Computed values

Calculations on InB₃Sb₂As₂ (Amm2, no. 38) with HISS yield a calculated E_gap of 0.0 eV.

With HSE06, we obtain for Ga₂AlPSb₂ (Imm2, no. 44) a calculated E_gap of 1.2 eV.